First-principles data

* Ge4 S3 Se1 (space group P-1), gold substituting for germanium (AuGe), ordered alloy, host site 2i (neighbors: 2 × S, 1 × Se, ⟨d⟩ = 2.48 Å): r2SCAN+rVV10 distance from the Au atom to its nearest neighbour, S (charge +1) 2.36 Å, displacement of the Au atom from the lattice site (charge +1) 0.88 Å, distance from the Au atom to its nearest neighbour, S (charge 0) 2.33 Å, displacement of the Au atom from the lattice site (charge 0) 0.88 Å, distance from the Au atom to its nearest neighbour, S (charge -1) 2.30 Å, displacement of the Au atom from the lattice site (charge -1) 1.09 Å